InGaZnO₄ in the amorphous state, 10 O atoms (those within 4 Å of the defect) at an O vacancy (charge 0; the missing O was bonded to 1 Ga and 2 Zn; nearest metals Zn at 1.8 Å, Zn at 2.4 Å, Ga at 3.5 Å, Zn at 3.6 Å and Zn at 3.6 Å); r2SCAN meta-GGA (remark: not checked against measurements; a learned potential made the glass; it may ionize in a larger cell; includes a lasting rearrangement of the glass); mean initial-state ΔEB(O 1s) relative to the same atoms with no defect -0.17 eV